Q: What does HSE06 ΔSCF on r²SCAN+rVV10 geometries give for a Hf atom (in C12H33HfN4; bonded to 4 N, and to 2 O of the surface) of reacted Hf(NEtMe)4 (turned into C12H33HfN4 (with H from the slab, on O)) on am-SiO$_2$ with a surface OH concentration of 4.1 per nm² (coverage 0.69 per nm²) (remark: its lab check passed, but had no case like this; one small patch, and a learned potential made the glass; the surface is metastable, as it has a lower form; its calibration, in a metal, may not carry over; other products may be lower; less sure for a transition metal in a compound)?
A: The core-level Hf 4f7/2 binding energy (from the vacuum level of the adsorbate-free surface, calibrated to one measured line) is 20.27 eV.

Task: estimate the PBEsol ΔSCF on r²SCAN+rVV10 geometries result for a surface Hf atom (bonded to 7 O; 1.6 Å below the adsorbate-free surface's top heavy atom) beside intact adsorbed aniline on HfO$_2$($\bar{1}$11) (monoclinic, hydroxylated, 2.3 terminal OH nm⁻² + 2.3 bridging OH nm⁻²) (coverage 0.76 per nm²) (remark: its lab check passed, but had no case like this; its calibration, in a metal, may not carry over; less sure for a transition metal in a compound).
Answer: core-level Hf 4f7/2 binding energy (from the vacuum level of the adsorbate-free surface, calibrated to one measured line) 21.26 eV